Simulation summary

RbKLiI3 [C2/m]
functional: r²SCAN+rVV10
NN Li–I separation: 2.81 Å
NN K–I separation: 3.51 Å
NN Rb–I separation: 3.61 Å

Mn3O2(BO3) [P2/m]
functional: r²SCAN+U
NN B–O separation: 1.37 Å
NN Mn–O separation: 1.97 Å

Pd-Ag-Au compound Pd2Ag5Au5 [#12]
functional: r2SCAN meta-GGA
NN Pd–Au separation: 2.82 Å
NN Pd–Ag separation: 2.83 Å
Au–Au nearest-neighbor distance: 2.84 Å
NN Ag–Au separation: 2.85 Å

KNpPuCl6 [P-31c]
functional: r²SCAN+rVV10
NN Np–Cl separation: 2.77 Å
NN Pu–Cl separation: 2.82 Å
NN K–Cl separation: 3.10 Å

AlPaTiO6 (aluminum protactinium titanium oxide) [#163]
functional: r2SCAN meta-GGA
NN Al–O separation: 1.90 Å
NN Ti–O separation: 1.95 Å
NN Pa–O separation: 2.20 Å

Ni8RhPt2 [C2/m]
functional: r2SCAN meta-GGA
Ni–Ni nearest-neighbor distance: 2.44 Å
NN Ni–Pt separation: 2.52 Å
NN Ni–Rh separation: 2.52 Å

AgGeTe2 [#31]
functional: r²SCAN+rVV10
NN Ge–Te separation: 2.61 Å
NN Ag–Te separation: 2.74 Å

Ca-Ni-Ga compound CaNi2Ga9 [#191]
functional: r2SCAN meta-GGA
NN Ni–Ga separation: 2.27 Å
NN Ca–Ga separation: 3.38 Å

Ti4AuAlN2 (titanium gold aluminum nitride) [#187]
functional: r2SCAN meta-GGA
NN Ti–N separation: 2.07 Å
NN Ti–Al separation: 2.82 Å
NN Ti–Au separation: 2.84 Å

Pd4SnAs (palladium tin arsenide) [#62]
functional: r2SCAN meta-GGA
NN Pd–As separation: 2.49 Å
NN Pd–Sn separation: 2.65 Å

Ba2FeOsO6 (barium iron osmium oxide) [#166]
functional: r²SCAN+U
NN Fe–O separation: 1.96 Å
NN Os–O separation: 1.96 Å
NN Ba–O separation: 2.77 Å

ZrSnSe4 [Imm2]
functional: r²SCAN+rVV10
Se–Se nearest-neighbor distance: 2.36 Å
NN Sn–Se separation: 2.70 Å
NN Zr–Se separation: 2.72 Å

Rb3Cd2NiF9 (rubidium cadmium nickel fluoride) [#164]
functional: r²SCAN+U
NN Ni–F separation: 2.02 Å
NN Cd–F separation: 2.20 Å
NN Rb–F separation: 3.03 Å

CeLiCs2Cl6 elpasolite
functional: r²SCAN+U
NN Li–Cl separation: 2.60 Å
NN Ce–Cl separation: 2.75 Å
NN Cs–Cl separation: 3.78 Å

Ni3Sb2Te2 [Cm]
functional: r2SCAN meta-GGA
NN Ni–Te separation: 2.55 Å
NN Ni–Sb separation: 2.56 Å

V-Co-Ga compound V2Co3Ga3 [#71]
functional: r2SCAN meta-GGA
NN Co–Ga separation: 2.48 Å
V–V nearest-neighbor distance: 2.49 Å

UHBr2 [#160]
functional: r²SCAN+rVV10
NN U–H separation: 2.29 Å
NN U–Br separation: 3.02 Å

Na5AgAs2 (sodium silver arsenide) [#194]
functional: r²SCAN+rVV10
NN Ag–As separation: 2.46 Å
NN Na–Ag separation: 2.92 Å
NN Na–As separation: 2.93 Å

Sr2Ir3AgSn4 [P-4m2]
functional: r2SCAN meta-GGA
NN Ir–Sn separation: 2.61 Å
NN Ag–Sn separation: 2.71 Å
NN Sr–Sn separation: 3.51 Å

CrY6Ge2S14 [#1]
functional: r2SCAN meta-GGA
NN Ge–S separation: 2.19 Å
NN Cr–S separation: 2.46 Å
NN Y–S separation: 2.68 Å

Sc3NbAl8 [R3m]
functional: r2SCAN meta-GGA
Al–Al nearest-neighbor distance: 2.61 Å
NN Sc–Al separation: 3.04 Å
NN Nb–Al separation: 3.06 Å

Zr3NiPd3As4 (zirconium nickel palladium arsenide) [#6]
functional: r2SCAN meta-GGA
NN Ni–As separation: 2.44 Å
NN Pd–As separation: 2.50 Å
NN Zr–As separation: 2.61 Å

Y8P3OSe4 [#166]
functional: r2SCAN meta-GGA
NN Y–O separation: 2.63 Å
NN Y–P separation: 2.73 Å
NN Y–Se separation: 2.91 Å

C14H20MnN2O14 [#2]
functional: r²SCAN+U+rVV10
NN H–O separation: 0.97 Å
NN H–C separation: 1.08 Å
NN N–O separation: 1.22 Å
NN C–O separation: 1.25 Å
C–C nearest-neighbor distance: 1.38 Å
NN Mn–O separation: 2.17 Å

La-Au-Ga-Sn compound La2Au3Ga4Sn [#115]
functional: r2SCAN meta-GGA
NN Au–Ga separation: 2.49 Å
NN Ga–Sn separation: 2.74 Å
NN La–Ga separation: 3.37 Å

Hf-Mn compound Hf3Mn [#71]
functional: r2SCAN meta-GGA
NN Hf–Mn separation: 2.60 Å

UPdGa5 [P4/mmm]
functional: r2SCAN meta-GGA
NN Pd–Ga separation: 2.57 Å
Ga–Ga nearest-neighbor distance: 2.79 Å
NN U–Ga separation: 2.98 Å

Ca-Pd-Zn compound Ca8Pd2Zn [#8]
functional: r2SCAN meta-GGA
NN Ca–Pd separation: 2.97 Å
NN Ca–Zn separation: 3.19 Å

Fe5Rh [Cmmm]
functional: r2SCAN meta-GGA
Fe–Fe nearest-neighbor distance: 2.46 Å
NN Fe–Rh separation: 2.53 Å

CuTi8N4 [C2/m]
functional: r2SCAN meta-GGA
NN Ti–N separation: 2.04 Å
NN Cu–Ti separation: 2.84 Å

NaBaPS4 [P21/m]
functional: r²SCAN+rVV10
NN P–S separation: 2.02 Å
NN Na–S separation: 2.92 Å
NN Ba–S separation: 3.17 Å

Pd3PtGe4 [Pm]
functional: r2SCAN meta-GGA
NN Pd–Ge separation: 2.48 Å
NN Pt–Ge separation: 2.49 Å